Ti3CSe (space group Cmcm) | PBEsol | incompressibility: 161 GPa
Zn4TeSe2S (110) surface (space group I-42m) | HSE06, as a correction to r2SCAN+rVV10 | IP (HSE06, most stable facet): 6.12 eV | electron affinity χ calculated with HSE06: 3.60 eV
TaSeS (space group P3m1) | r2SCAN+rVV10 | modulus of rigidity: 32 GPa | modulus of elasticity: 78 GPa
ordered Ga0.875Al0.125Bi (space group F-43m) | r2SCAN | net magnetic moment μ: 0.00 μB/atom
MoB (space group I41/amd) | r2SCAN | modulus of rigidity: 218 GPa | modulus of elasticity: 534 GPa [experimental value: Young's modulus 345 GPa (α, 298 K)]
Ni5O6 (space group C2/m), (10-1) surface | RPBE | H adsorption energy (RPBE): -0.69 eV | RPBE Ead(CH3): 0.79 eV | E_ads(H) − E_ads(CH3) (RPBE): -1.48 eV
CaC2-type cerium dicarbide | r2SCAN+rVV10 | net magnetic moment μ: 0.00 μB/atom
Bi2Al4O9 (space group Pbam), Co on Bi's site | the study of a defect (r2SCAN, against HSE06's band edges) | defect formation energy at mid-gap under the most favorable growth conditions: 1.65 eV
Ba6SrZr(BO3)6 (space group R-3) | r2SCAN | incompressibility: 70 GPa
W3NiB3 (space group Cmcm) | RPBE | H adsorption energy (RPBE): -0.76 eV | RPBE Ead(OH): -0.948 eV | E_ads(H) − E_ads(OH) (RPBE): 0.19 eV
Ti3InB (100) surface (space group Pm-3m) | r2SCAN (remark: on the Ti2B side of (100), with the saddle 0.57 eV below the gas) | Ea(NH3(g) dissociative adsorption, r2SCAN): 0.00 eV
β-brass (CuZn) (space group Pm-3m) | r2SCAN | modulus of rigidity: 40 GPa | modulus of elasticity: 110 GPa [experimental value: shear modulus 36.9 GPa (298 K, Hill average of single-crystal elastic constants, ultrasonic); CuZn (bcc): Young's modulus 98.067 GPa (polycrystal)]
Y3CrC3 (010) surface (space group Cmcm) | r2SCAN+rVV10 | specific surface energy: 1.40 J m-2
ZrTa3B4 (001) surface (space group Pmm2), slab: large | RPBE | O adsorption energy (RPBE): -2.18 eV
Ti3PdZn2 (space group Pmmm) | r2SCAN | maximum local moment m_max: 0.74 μ_B | saturation magnetic polarisation Js: 0.00 T | abs((N_↑ − N_↓)/(N_↑ + N_↓)) at EF: 0.00 %
Sc5Ge2 (31-1) surface (space group C2/c) | r2SCAN+rVV10 | specific surface energy: 1.52 J m-2
TiTa8W2 (space group C2/m) | PBEsol | theoretical density: 16.41 g cm⁻³ | decomposition energy ΔEd (compound minus competing phases): 20 meV/atom | N(EF): 1.14 per eV per atom
Zr2Ru5Si3 (space group R-3m) | r2SCAN | surface energy weighted by Wulff facet area fractions: 2.09 J m-2 | percentage of total facet area from the dominant form in the equilibrium morphology: 42 % | flatness of the Wulff polyhedron: 1.038 | elongation of the crystal's equilibrium form: 1 | sphericity of the Wulff shape: 0.93 | formation energy of a 5 nm nanoparticle: -0.512 eV atom⁻¹
ZnSiBiSb (11-23) surface (space group R3m) | r2SCAN+rVV10 (remark: perhaps lowered by a distortion) | specific surface energy: 0.47 J m-2
TiGe4O10 (space group P-1) | r2SCAN | theoretical density: 5.79 g cm⁻³ | decomposition energy ΔEd (compound minus competing phases): 22 meV/atom | cohesive energy: 5.34 eV atom⁻¹
SiO2 (space group Ibam), N on O's site | the study of a defect in DD-RSH-CAM (with r2SCAN's lattice and size correction) | DD-RSH-CAM donor ionization energy: 7.52 eV | acceptor charge transition level (CTL) of the defect above EV in DD-RSH-CAM: 6.04 eV | min(ET − EV, EC − ET) for the deepest defect level in DD-RSH-CAM: 4.86 eV
Bi2GeTe4 (0001) surface (space group R3m) | r2SCAN+rVV10 | specific surface energy: 0.17 J m-2
LaNi2In2 (space group I4/mmm) | r2SCAN+rVV10 | incompressibility: 96 GPa
Ba2(O2)F2 (space group C2/m) | r2SCAN+rVV10 | interband spacing to the next-higher band at the electron band edge: 0.94 eV | minimum splitting between the top two valence bands near the VBM: 0.03 eV | hole effective mass in the lightest direction: 1.66 m0 | absolute VBM offset between spin channels: 0.00 eV | separation ΔE between the top valence band and the next lower band at the hole band edge: 0.04 eV
BaCaAl4O8 (space group Imm2) | HSE06 | computed direct band gap: 6.67 eV | bandgap calculated with spin–orbit coupling (SOC): 6.33 eV | theoretical density: 3.72 g cm⁻³ | decomposition energy ΔEd (compound minus competing phases): -9 meV/atom
ordered ScTe0.2Se0.8 (space group Immm) | r2SCAN | net magnetic moment μ: 0.00 μB/atom
La2Sc2O5 (space group Imma) | r2SCAN | formation enthalpy: -3.46 eV atom⁻¹
α-germanium selenide | r2SCAN+rVV10 | net magnetic moment μ: 0.00 μB/atom
TiNiSi-type TiPtGe, spin-paired calculation | r2SCAN | theoretical density: 11.22 g cm⁻³ | cohesive energy: 5.59 eV atom⁻¹ | N(EF): 0.124 per eV per atom
ThAl3 (space group Pm-3m) | r2SCAN | formation enthalpy: -0.30 eV atom⁻¹ [experimental value: ThAl3 (P63/mmc): formation enthalpy -26.7 kcal/mol (298 K)]
Lu2RhHg (space group P4/mmm) | r2SCAN | net magnetic moment μ: 0.00 μB/atom
Ca18Ga17BSe18S27 (space group P3m1) | vdW-DF-cx | net magnetic moment μ: 0.00 μB/atom